Simulation summary

Calculations on the V₃W₆Cr₂ (110) surface (C2/m) (4.2 Å thick layer) with PBEsol yield a workfunction of 4.67 eV.
Calculations on BaRuZnP (P4/nmm) with r²SCAN yield a length of lattice vector a of 4.000 angstrom, a lattice constant c of 11.95 angstrom, a density of 5.814 g/cm^3, an average nearest-neighbor distance ⟨dNN⟩ of 2.700 angstrom and a minimum interatomic distance of 2.318 angstrom.
Calculations on V_Ag⁰ in AgSn₅ (Fmmm) (24-atom simulation cell, Ag-rich chemical potentials) with HSE06 (remark: doubtful: it includes the strain energy of another functional's geometry) yield a formation energy of 0.03 eV.
Calculations on Hf_Zr in ordered ZrSb₀.₅P₀.₅ (P6₃/mmc) (1 out of 16) with PBEsol yield a DOS within ~0.4 eV of EF of 0.299 states/eV per atom.
Calculations on the (110) surface of ScAu2Al (Fm-3m) (4.6 Å film) with PBEsol yield a workfunction of 4.12 eV.
With r²SCAN, we obtain for the (11-20) surface of PtNi6 (R-3m) (3.8 Å film) a magnetization M of 0.76 μ_B/atom.
Calculations on Sb_S (site 3 of 3) in ordered In₀.₈₇₅Ga₀.₁₂₅Se₀.₆₂₅S₀.₃₇₅ (P3m1) (1 out of 12) with r2SCAN+D3(BJ) yield a net spin magnetisation per cell of 1 Bohr magnetons and a maximum local spin moment of 0.219 Bohr magnetons.
With r2SCAN+SOC, we obtain for TiTa₄Mo₅ (P4/mmm) a DOS within ~0.4 eV of EF of 0.931 states/eV per atom.
Calculations on Pt_Au (next to 2 Br) in Au₄FBr₃ (Cmm2) (1 out of 16) with r2SCAN+rVV10 yield a theoretical maximum bandgap in the neighbourhood of the Fermi energy of 0.792 eV and a theoretical E_LUMO − E_HOMO of 0.000 eV.
With r2SCAN+D3(BJ)-ATM, we obtain for Cl_Se (site 2 of 4) in HfSnS₂Se₂ (P3m1) (1 out of 16) a theoretical E_LUMO − E_HOMO of 0.000 eV.
With MS1, we obtain for Bi_Te in Cd₂HgS₂Te (I-4m2) (1 out of 5) (remark: doubtful: the moment doesn't fit the electron count, so bands are partly filled on this k-mesh) a net spin magnetisation per cell of 1.224 Bohr magnetons and a maximum local spin moment of 0.253 Bohr magnetons.
Calculations on Si_As in ordered InAs₀.₅Sb₀.₅ (P4/nmm) (1 out of 8) with r²SCAN (remark: doubtful) yield a substitutional energy of 0.97 eV.